{"compound": "Sc3IrAg2", "space_group": "P-3m1", "system": "spin-orbit: if heavy", "method": "the Boltzmann equation for a metal (r2SCAN, scaled by Ziman's formula, with PBEsol's spin-orbit correction)", "Ziman resistivity ρe-ph at T = 77 K (r²SCAN plus SOC correction, if any) [μΩ cm]": 5.29}
{"compound": "TaTc", "space_group": "#221", "method": "the Boltzmann equation for a metal (r2SCAN, scaled by Ziman's formula, with PBEsol's spin-orbit correction)", "Ziman resistivity ρe-ph at T = 77 K (r²SCAN plus SOC correction, if any) [μΩ cm]": 0.48}
{"compound": "Sc2Mg3Os", "space_group": "#123", "method": "the Boltzmann equation for a metal (r2SCAN, scaled by Ziman's formula, with PBEsol's spin-orbit correction)", "Ziman resistivity ρe-ph at T = 77 K (r²SCAN plus SOC correction, if any) [μΩ cm]": 1.32}
{"compound": "Ni5Zn2Sn", "space_group": "#139", "method": "the Boltzmann equation for a metal (r2SCAN, scaled by Ziman's formula, with PBEsol's spin-orbit correction)", "Ziman resistivity ρe-ph at T = 77 K (r²SCAN plus SOC correction, if any) [μΩ cm]": 1.52}
{"compound": "Sc3Hf2Pb3", "space_group": "P63/mcm", "method": "the Boltzmann equation for a metal (r2SCAN, scaled by Ziman's formula, with PBEsol's spin-orbit correction)", "Ziman resistivity ρe-ph at T = 77 K (r²SCAN plus SOC correction, if any) [μΩ cm]": 10.33}
{"compound": "LiMgPdSn", "space_group": "#216", "method": "the Boltzmann equation for a metal (r2SCAN, scaled by Ziman's formula, with PBEsol's spin-orbit correction)", "Ziman resistivity ρe-ph at T = 77 K (r²SCAN plus SOC correction, if any) [μΩ cm]": 1.51}
{"compound": "LiZr3Te6", "space_group": "#162", "system": "spin-orbit: if heavy", "method": "the Boltzmann equation for a metal (r2SCAN, scaled by Ziman's formula, with PBEsol's spin-orbit correction)", "Ziman resistivity ρe-ph at T = 77 K (r²SCAN plus SOC correction, if any) [μΩ cm]": 16.82}
{"compound": "YPtGe", "space_group": "Pnma", "method": "the Boltzmann equation for a metal (r2SCAN, scaled by Ziman's formula, with PBEsol's spin-orbit correction)", "Ziman resistivity ρe-ph at T = 77 K (r²SCAN plus SOC correction, if any) [μΩ cm]": 7.14}
{"compound": "HfCuCd2", "space_group": "#139", "method": "the Boltzmann equation for a metal (r2SCAN, scaled by Ziman's formula, with PBEsol's spin-orbit correction)", "Ziman resistivity ρe-ph at T = 77 K (r²SCAN plus SOC correction, if any) [μΩ cm]": 4.23}
{"compound": "Zr6Tc5Au", "space_group": "P-3m1", "system": "spin-orbit: if heavy", "method": "the Boltzmann equation for a metal (r2SCAN, scaled by Ziman's formula, with PBEsol's spin-orbit correction)", "Ziman resistivity ρe-ph at T = 77 K (r²SCAN plus SOC correction, if any) [μΩ cm]": 2.04}
{"compound": "Hf2ZrN2", "space_group": "#166", "method": "the Boltzmann equation for a metal (r2SCAN, scaled by Ziman's formula, with PBEsol's spin-orbit correction)", "Ziman resistivity ρe-ph at T = 77 K (r²SCAN plus SOC correction, if any) [μΩ cm]": 4.00}
{"compound": "Ta4MoAs4", "space_group": "#87", "method": "the Boltzmann equation for a metal (r2SCAN, scaled by Ziman's formula, with PBEsol's spin-orbit correction)", "Ziman resistivity ρe-ph at T = 77 K (r²SCAN plus SOC correction, if any) [μΩ cm]": 10.34}
{"compound": "B2 LiHg", "method": "the Boltzmann equation for a metal (r2SCAN, scaled by Ziman's formula, with PBEsol's spin-orbit correction)", "Ziman resistivity ρe-ph at T = 77 K (r²SCAN plus SOC correction, if any) [μΩ cm]": 2.73}
{"compound": "Pd6BeSb2", "space_group": "#189", "method": "the Boltzmann equation for a metal (r2SCAN, scaled by Ziman's formula, with PBEsol's spin-orbit correction)", "Ziman resistivity ρe-ph at T = 77 K (r²SCAN plus SOC correction, if any) [μΩ cm]": 3.84}
{"compound": "Sr2PtCu", "space_group": "#160", "method": "the Boltzmann equation for a metal (r2SCAN, scaled by Ziman's formula, with PBEsol's spin-orbit correction)", "Ziman resistivity ρe-ph at T = 77 K (r²SCAN plus SOC correction, if any) [μΩ cm]": 3.10}
{"compound": "Sc5Sb4Te", "space_group": "#12", "system": "spin-orbit: if heavy", "method": "the Boltzmann equation for a metal (r2SCAN, scaled by Ziman's formula, with PBEsol's spin-orbit correction)", "Ziman resistivity ρe-ph at T = 77 K (r²SCAN plus SOC correction, if any) [μΩ cm]": 2.73}
{"compound": "TlSn2Te3", "space_group": "#164", "system": "spin-orbit: if heavy", "method": "the Boltzmann equation for a metal (r2SCAN, scaled by Ziman's formula, with PBEsol's spin-orbit correction)", "Ziman resistivity ρe-ph at T = 77 K (r²SCAN plus SOC correction, if any) [μΩ cm]": 26.89}
{"compound": "Y2Th", "space_group": "R-3m", "method": "the Boltzmann equation for a metal (r2SCAN, scaled by Ziman's formula, with PBEsol's spin-orbit correction)", "Ziman resistivity ρe-ph at T = 77 K (r²SCAN plus SOC correction, if any) [μΩ cm]": 8.70}
{"compound": "TiTaNi6", "space_group": "#187", "method": "the Boltzmann equation for a metal (r2SCAN, scaled by Ziman's formula, with PBEsol's spin-orbit correction)", "Ziman resistivity ρe-ph at T = 77 K (r²SCAN plus SOC correction, if any) [μΩ cm]": 3.35}
{"compound": "D03 TaW3", "method": "the Boltzmann equation for a metal (r2SCAN, scaled by Ziman's formula, with PBEsol's spin-orbit correction)", "Ziman resistivity ρe-ph at T = 77 K (r²SCAN plus SOC correction, if any) [μΩ cm]": 0.67}
{"compound": "ScTaC", "space_group": "R-3m", "system": "spin-orbit: if heavy", "method": "the Boltzmann equation for a metal (r2SCAN, scaled by Ziman's formula, with PBEsol's spin-orbit correction)", "Ziman resistivity ρe-ph at T = 77 K (r²SCAN plus SOC correction, if any) [μΩ cm]": 3.12}
{"compound": "Ta8W", "space_group": "I4/mmm", "method": "the Boltzmann equation for a metal (r2SCAN, scaled by Ziman's formula, with PBEsol's spin-orbit correction)", "Ziman resistivity ρe-ph at T = 77 K (r²SCAN plus SOC correction, if any) [μΩ cm]": 3.59}
{"compound": "Zr5Pb3O", "space_group": "#193", "method": "the Boltzmann equation for a metal (r2SCAN, scaled by Ziman's formula, with PBEsol's spin-orbit correction)", "Ziman resistivity ρe-ph at T = 77 K (r²SCAN plus SOC correction, if any) [μΩ cm]": 17.41}
{"compound": "Sc2SbO", "space_group": "#59", "method": "the Boltzmann equation for a metal (r2SCAN, scaled by Ziman's formula, with PBEsol's spin-orbit correction)", "Ziman resistivity ρe-ph at T = 77 K (r²SCAN plus SOC correction, if any) [μΩ cm]": 5.09}